amorphous InGaZnO4 cooled from the melt at 270 K/ps, O atom (bonded to 2 In and 2 Zn; 3.83 Å from the defect) at an O vacancy holding one H (charge +1; as H on metal; the missing O was bonded to 1 In, 1 Ga and 2 Zn; nearest metals Zn at 1.6 Å, In at 2.2 Å, Zn at 2.6 Å, Ga at 3.1 Å and In at 3.4 Å) / r2SCAN meta-GGA (remark: such values missed their lab check; a learned potential made the glass; includes a lasting rearrangement of the glass; the sign means little, as η is near 1) / ¹⁷O NMR quadrupolar coupling parameter C_Q -2.89 MHz / electric field gradient asymmetry parameter 0.92